We ran r²SCAN+rVV10 on a 2D form of t-barium tetrafluorostannate (1 layer) and found that its ionisation energy is 5.94 eV.